Simulation summary

compound & method & shortest interatomic distance across the interface [Å] & interface dipole potential step ΔV [eV] \\
\hline
Au(100)/InSb(100) stack & r2SCAN+rVV10 & 2.70 & 0.165 \\
Nb(100)/CuGaS2(103) stack, coincidence cell 3 & r2SCAN+rVV10 & 2.43 & -2.04 \\